{"formula": "unpassivated (0001) face of hexagonal La2O3", "case": "ordered monolayer of the amine C6H7N (R-NH2 → RNH2*, R = phenyl), 4.99 molecules per nm², 2 per cell", "xc": "rev-vdW-DF2", "remark": "this kind of calculation missed its lab check; such tilts were far too large", "mean chain tilt from the substrate normal [degrees]": 30.5}
{"formula": "uncovered (110) surface of SnO2 with the rutile structure", "case": "ordered monolayer of the phosphonic acid C12H27O3P (R-PO(OH)2 → RPO3H* + H*, R = dodecyl, H* on a surface anion), 3.11 molecules per nm², 2 per cell", "xc": "rev-vdW-DF2", "remark": "this kind of calculation missed its lab check; sensitive to the slab's thickness; such tilts were far too large; a proton has passed between the heads, so the equation gives their average form", "mean chain tilt from the substrate normal [degrees]": 56.5}